Computed values

Task: estimate the r2SCAN+rVV10 result for a single Ge atom adsorbed on Cu(110) (remark: this method missed its lab check on barriers).
Answer: hopping diffusion barrier in the easiest direction 0.312 eV, hopping diffusion barrier in the second easiest direction 1.418 eV and barrier for exchange with a surface atom 0.401 eV

Task: estimate the rev-vdW-DF2 result for a single chlorine adatom on a bare TiC(100) surface (remark: the same calculation in r2SCAN+rVV10 missed its lab check on barriers).
Answer: hopping diffusion barrier in the easiest direction 0.184 eV

Task: estimate the RPBE result for a single Fe atom adsorbed on Rh(111) (remark: the same calculation in r2SCAN+rVV10 missed its lab check on barriers).
Answer: hopping diffusion barrier in the easiest direction 0.176 eV

Q: What does PBEsol give for a lone Sn adatom on the H-terminated 4H-SiC(0001) surface, one H per top-layer Si (remark: the same calculation in r2SCAN+rVV10 missed its lab check on barriers)?
A: The hopping diffusion barrier in the easiest direction is 0.109 eV.

Task: estimate the rev-vdW-DF2 result for a single Sb adatom on bare NiSi(010), in the setting Pnma, whose b is the shortest axis (remark: the same calculation in r2SCAN+rVV10 missed its lab check on barriers; probably depends on the cell's size; the thin slab distorts; the surface is metastable, as it has a lower form).
Answer: hopping diffusion barrier in the easiest direction 0.465 eV and hopping diffusion barrier in the second easiest direction 0.639 eV

Q: What does RPBE give for a single Ag atom adsorbed on Re(0001) (remark: the same calculation in r2SCAN+rVV10 missed its lab check on barriers)?
A: The hopping diffusion barrier in the easiest direction is 0.090 eV.

Q: What does RPBE give for a single Pb atom adsorbed on W(100) (remark: the same calculation in r2SCAN+rVV10 missed its lab check on barriers)?
A: The hopping diffusion barrier in the easiest direction is 0.643 eV, the hopping diffusion barrier in the second easiest direction is 0.920 eV and the barrier for exchange with a surface atom is 1.498 eV.

Task: estimate the PBEsol result for one Zn atom adsorbed on a monolayer of h-BN (remark: the same calculation in r2SCAN+rVV10 missed its lab check on barriers; a barrier under about 0.01 eV isn't resolved).
Answer: hopping diffusion barrier in the easiest direction 0.006 eV

Q: What does rev-vdW-DF2 give for isolated Ni_ad on Cl:Si(100)-(2×1) (one Si–Cl bond per dimer atom) (remark: the same calculation in r2SCAN+rVV10 missed its lab check on barriers; the adatom is metastable, as it's lower once it enters or rearranges the surface; it may sink or react before it hops; it lies within the top layers, so is no ordinary adatom; the saddle lies beneath the surface)?
A: The hopping diffusion barrier in the easiest direction is 0.622 eV.

Q: What does RPBE give for a single gold adatom on a bare ZrN(100) surface (remark: the same calculation in r2SCAN+rVV10 missed its lab check on barriers; the program warned about an electronic state)?
A: The hopping diffusion barrier in the easiest direction is 0.042 eV.

Task: estimate the PBEsol result for a single Ge atom adsorbed on Ir(100) (remark: the same calculation in r2SCAN+rVV10 missed its lab check on barriers).
Answer: hopping diffusion barrier in the easiest direction 0.941 eV and barrier for exchange with a surface atom 1.609 eV

Q: What does PBEsol give for a single Co adatom on Ru(0001) with Ge in a quarter of its top layer (remark: not checked against measurements; the added element's arrangement is assumed)?
A: The hopping diffusion barrier in the easiest direction is 0.327 eV and the barrier for exchange with a surface atom is 0.657 eV.

Q: What does r2SCAN+rVV10 give for a lone Fe adatom on TiN(111) with O filling all the sites that the next N layer would occupy (remark: this method missed its lab check on barriers; an idealized termination)?
A: The hopping diffusion barrier in the easiest direction is 0.525 eV.

Q: What does RPBE give for a single Si atom adsorbed on Os(0001) (remark: the same calculation in r2SCAN+rVV10 missed its lab check on barriers)?
A: The hopping diffusion barrier in the easiest direction is 0.375 eV.

Q: What does r2SCAN+rVV10 give for Fe₁ on H-passivated diamond(111) (one H per top C atom) (remark: this method missed its lab check on barriers; the search for paths was incomplete)?
A: The hopping diffusion barrier in the easiest direction is 0.006 eV.

Task: estimate the PBEsol result for a single Pt atom adsorbed on Mo(100) (remark: the same calculation in r2SCAN+rVV10 missed its lab check on barriers; a lower route may have been missed).
Answer: hopping diffusion barrier in the easiest direction 1.044 eV and hopping diffusion barrier in the second easiest direction 1.088 eV

Task: estimate the r2SCAN+rVV10 in VASP result for one Mn adatom on monolayer MoS2 stretched biaxially by 1.5% (remark: this method missed its lab check on barriers; may depend on the cell and k-mesh; assumes that the spin changes freely along the path; functionals disagree on its spin).
Answer: hopping diffusion barrier in the easiest direction 0.269 eV

Task: estimate the r2SCAN+rVV10 result for one Ru adatom on strained Ni(111) (ε_xx = ε_yy = +1.5%) (remark: not checked against measurements).
Answer: hopping diffusion barrier in the easiest direction 0.098 eV

Task: estimate the PBEsol result for a single Zn adatom on Al(100) (remark: the same calculation in r2SCAN+rVV10 missed its lab check on barriers).
Answer: hopping diffusion barrier in the easiest direction 0.708 eV and barrier for exchange with a surface atom 0.378 eV

Task: estimate the HSE06//r2SCAN+rVV10 result for one Ni adatom on monolayer WS2 stretched biaxially by 3% (remark: the same calculation in r2SCAN+rVV10 missed its lab check on barriers).
Answer: hopping diffusion barrier in the easiest direction 0.773 eV

Q: What does r2SCAN+rVV10 give for a single Sn atom adsorbed on monolayer 1T-PtSe2 (remark: this method missed its lab check on barriers; relaxed in another spin state, of nearly the same energy; may depend on the cell and k-mesh)?
A: The hopping diffusion barrier in the easiest direction is 0.089 eV.

Q: What does r2SCAN+rVV10 give for a lone Co adatom on the Pt-alloyed Ta(110) surface, with Pt in 25% of top-layer sites (remark: not checked against measurements; a lower route may have been missed; the added element's arrangement is assumed)?
A: The hopping diffusion barrier in the easiest direction is 0.835 eV.

Task: estimate the r2SCAN+rVV10 result for a single Zn atom adsorbed on Au(100) (remark: this method missed its lab check on barriers).
Answer: hopping diffusion barrier in the easiest direction 0.673 eV

Task: estimate the r2SCAN+rVV10 result for a single Ge adatom on bare tetragonal W2N(001), of the β-Mo2N type (remark: this method missed its lab check on barriers; the slab's magnetism may be an artefact; the surface is metastable, as it has a lower form).
Answer: hopping diffusion barrier in the easiest direction 1.536 eV